First-principles data

| Formula | Case | Theory | Remark | Result |
|---|---|---|---|---|
| wurtzite AlN with In on 8.33% of the cation sites | (0001) film at 0% biaxial strain, one quasi-random Al44In4N48 cell, lowest unconstrained path found for polarization reversal in 48 formula units | HSE06 on r²SCAN+rVV10 geometries | not checked against measurements | ferroelectric switching energy barrier 89.6 meV per formula unit |
| ZrO2 (Pca2₁) doped with Ce at 6.25% of the cation sublattice | fully relaxed at zero stress, one Zr30Ce2O64 special quasirandom structure, uniform switching path that exchanges the polar and spacer layers | DFT (r2SCAN) | not checked against measurements | ferroelectric switching energy barrier 31.6 meV per formula unit; total energy change on polarization reversal with the dopant configuration frozen 0.0 meV per formula unit; spontaneous polarization P_s (half the switched charge along c) 48.8 μC/cm² |
| wurtzite GaN alloyed with Gd at 4.17% of the cation sites | zero stress, single Ga46Gd2N48 SQS, homogeneous polarization switching via the nonpolar h-BN-like phase | DFT (r2SCAN) | not checked against measurements | ferroelectric switching energy barrier 464.6 meV per formula unit; total energy change on polarization reversal with the dopant configuration frozen 0.0 meV per formula unit |
| w-AlN:Y with Y at 16.7% of cation sites, filling adjacent (0001) cation layers successively | stress-free Al40Y8N48 supercell, coherent polarization reversal via the layered hexagonal structure | DFT-LDA | not checked against measurements | ferroelectric switching energy barrier 196.7 meV per formula unit; total energy change on polarization reversal with the dopant configuration frozen -0.1 meV per formula unit |
| wurtzite GaN alloyed with La at 16.7% of the cation sites | (0001) film, 0% biaxial strain, one Ga40La8N48 SQS, lowest-barrier unconstrained switching path found, 48 f.u. | r²SCAN+rVV10 | not checked against measurements | ferroelectric switching energy barrier 70.0 meV per formula unit |
| wurtzite GaN with Lu on 25% of the cation sites | stress-free, one quasi-random Ga36Lu12N48 cell, lowest unconstrained path found for polarization reversal in 48 formula units | DFT (r2SCAN) | not checked against measurements | ferroelectric switching energy barrier 83.1 meV per formula unit |
| wurtzite Al0.83Sc0.17N alloyed with Ga at 8.33% of the cation sites | cell relaxed to zero stress, single Al36Sc8Ga4N48 SQS, lowest-energy polarization inversion path found with no imposed uniformity, 48 f.u. | DFT-LDA | not checked against measurements | ferroelectric switching energy barrier 78.1 meV per formula unit |
| polar orthorhombic (Pca21) Hf0.5Zr0.5O2 with Sc on 6.25% of the cation sites, compensating vacancies on 1.56% of the O sites and uncompensated vacancies on 1.56% of the O sites | stress-free, one quasi-random Hf15Zr15Sc2O62 cell, lowest unconstrained path found for polarization reversal in 32 formula units | HSE06 on r²SCAN+rVV10 geometries | not checked against measurements; its saddle is one of uniform reversal; a path that begins at a vacancy wasn't tried | ferroelectric switching energy barrier 35.0 meV per formula unit |
| wurtzite AlN alloyed with B at 8.33% of the cation sites | (0001) film, -1% biaxial strain, one Al44B4N48 SQS, lowest-barrier unconstrained switching path found, 48 f.u. | DFT (r2SCAN) | not checked against measurements | ferroelectric switching energy barrier 85.2 meV per formula unit |
| polar orthorhombic (Pca21) ZrO2 with Al on 6.25% of the cation sites and Ta on 6.25% of the cation sites | stress-free, one quasi-random Zr28Al2Ta2O64 cell, uniform polarization reversal through the tetragonal structure | DFT-LDA | not checked against measurements | ferroelectric switching energy barrier 28.0 meV per formula unit; total energy change on polarization reversal with the dopant configuration frozen 3.0 meV per formula unit; spontaneous polarization P_s (half the switched charge along c) 51.8 μC/cm² |
| Hf0.5Zr0.5O2 (Pca2₁) doped with Ce at 6.25% of the cation sublattice | (111)-oriented film at -2% epitaxial strain, biaxial, one Hf15Zr15Ce2O64 special quasirandom structure, uniform switching in which polar layers become spacers and vice versa | r²SCAN+rVV10 | not checked against measurements | ferroelectric switching energy barrier 36.0 meV per formula unit; total energy change on polarization reversal with the dopant configuration frozen -1.1 meV per formula unit; spontaneous polarization P_s (half the switched charge along c) 54.0 μC/cm²; spontaneous polarisation normal to the film surface, P_s,⊥ 32.2 μC/cm² |
| polar orthorhombic (Pca21) ZrO2 with Ti on 6.25% of the cation sites | (001) film at +2% biaxial strain, one quasi-random Zr30Ti2O64 cell, uniform polarization reversal with oxygen crossing the cation planes, through Pbcm | HSE06 on r²SCAN+rVV10 geometries | not checked against measurements | ferroelectric switching energy barrier 187.7 meV per formula unit |
| polar orthorhombic (Pca21) ZrO2 with Sr on 3.12% of the cation sites and compensating vacancies on 1.56% of the O sites | (001) film at +2% biaxial strain, one quasi-random Zr31SrO63 cell, lowest unconstrained path found for polarization reversal in 32 formula units | DFT-LDA | not checked against measurements; the path passes a structure below both polar states; its saddle is one of uniform reversal | ferroelectric switching energy barrier 24.8 meV per formula unit |
| polar orthorhombic (Pca21) ZrO2 with Gd on 6.25% of the cation sites and compensating vacancies on 1.56% of the O sites | (111) film at -1% biaxial strain, one quasi-random Zr30Gd2O63 cell, uniform polarization reversal through the tetragonal structure | r²SCAN+rVV10 | not checked against measurements | ferroelectric switching energy barrier 31.2 meV per formula unit; total energy change on polarization reversal with the dopant configuration frozen 18.8 meV per formula unit; spontaneous polarization P_s (half the switched charge along c) 49.1 μC/cm²; spontaneous polarisation normal to the film surface, P_s,⊥ 28.9 μC/cm² |
| ZrO2 (Pca2₁) doped with Ge at 6.25% of the cation sublattice | unstressed, one Zr30Ge2O64 SQS, uniform polarization inversion, SA-type oxygen displacement across the cation planes, Pbcm structure on the path | DFT-LDA | not checked against measurements | ferroelectric switching energy barrier 134.9 meV per formula unit; total energy change on polarization reversal with the dopant configuration frozen 0.3 meV per formula unit; spontaneous polarization P_s (half the switched charge along c) 75.2 μC/cm² |
| polar orthorhombic (Pca21) Hf0.5Zr0.5O2 with Y on 6.25% of the cation sites and compensating vacancies on 1.56% of the O sites | (111)-oriented film at +2% epitaxial strain, biaxial, one Hf15Zr15Y2O63 special quasirandom structure, uniform switching in which polar layers become spacers and vice versa | DFT-LDA | not checked against measurements | ferroelectric switching energy barrier 24.7 meV per formula unit; total energy change on polarization reversal with the dopant configuration frozen 11.7 meV per formula unit; spontaneous polarization P_s (half the switched charge along c) 45.5 μC/cm² |
| wurtzite AlN with Sc on 16.7% of the cation sites | (0001) film at -2% biaxial strain, one quasi-random Al40Sc8N48 cell, uniform polarization reversal through the layered hexagonal structure | DFT (r2SCAN) | not checked against measurements | ferroelectric switching energy barrier 497.4 meV per formula unit; total energy change on polarization reversal with the dopant configuration frozen 1.4 meV per formula unit |
| polar orthorhombic (Pca21) Hf0.5Zr0.5O2 with Nb on 6.25% of the cation sites and N on 3.12% of the anion sites | stress-free, one quasi-random Hf15Zr15Nb2O62N2 cell, uniform polarization reversal with oxygen crossing the cation planes, through Pbcm | DFT (PBEsol) | not checked against measurements | ferroelectric switching energy barrier 147.8 meV per formula unit; total energy change on polarization reversal with the dopant configuration frozen 7.1 meV per formula unit; spontaneous polarization P_s (half the switched charge along c) 66.7 μC/cm² |
| polar orthorhombic (Pca21) ZrO2 with Ca on 3.12% of the cation sites and compensating vacancies on 1.56% of the O sites | (111)-oriented film at 0% epitaxial strain, biaxial, one Zr31CaO63 special quasirandom structure, uniform switching through the Pbcm phase, oxygen ions passing through the cation planes | DFT (r2SCAN) | not checked against measurements | ferroelectric switching energy barrier 144.0 meV per formula unit; total energy change on polarization reversal with the dopant configuration frozen 0.0 meV per formula unit; spontaneous polarization P_s (half the switched charge along c) 66.6 μC/cm² |
| Pca2_1 ZrO2:Ge with 3.12% Ge on the cation sublattice and 1.56% uncompensated O vacancies on the O sublattice | fully relaxed, one Zr31GeO63 SQS, uniform switching through the tetragonal P4_2/nmc structure | DFT (r2SCAN) | not checked against measurements | ferroelectric switching energy barrier 32.6 meV per formula unit; total energy change on polarization reversal with the dopant configuration frozen 25.2 meV per formula unit; spontaneous polarization P_s (half the switched charge along c) 45.1 μC/cm² |
| Ca-Ta co-doped wurtzite AlN with 25% Ca and 12.5% Ta on the cation sites | cell relaxed to zero stress, single Al30Ca12Ta6N48 SQS, lowest-energy polarization inversion path found with no imposed uniformity, 48 f.u. | HSE06 on r²SCAN+rVV10 geometries | not checked against measurements | ferroelectric switching energy barrier 51.1 meV per formula unit |
| vacancy-compensated ZrO2:La (space group Pca21, 6.25 at.% La on a cation basis, 1.56% of O sites empty, dopants filling neighboring cation planes ⊥ c in turn) | Zr30La2O63 cell at zero stress, coherent polarization reversal via the tetragonal structure | DFT (r2SCAN) | not checked against measurements | ferroelectric switching energy barrier 41.5 meV per formula unit; total energy change on polarization reversal with the dopant configuration frozen 35.7 meV per formula unit; spontaneous polarization P_s (half the switched charge along c) 48.3 μC/cm² |
| wurtzite GaN alloyed with Sc at 16.7% of the cation sites | (0001) thin film, in-plane biaxial strain +2%, one Ga40Sc8N48 quasirandom supercell, homogeneous ferroelectric switching along the path through the planar h-BN-like configuration | DFT-LDA | not checked against measurements | ferroelectric switching energy barrier 337.2 meV per formula unit; total energy change on polarization reversal with the dopant configuration frozen 0.1 meV per formula unit |
| polar orthorhombic (Pca21) Hf0.5Zr0.5O2 with Gd on 6.25% of the cation sites and compensating vacancies on 1.56% of the O sites | cell relaxed to zero stress, single Hf15Zr15Gd2O63 SQS, lowest-energy polarization inversion path found with no imposed uniformity, 32 f.u. | DFT-LDA | not checked against measurements | ferroelectric switching energy barrier 36.2 meV per formula unit |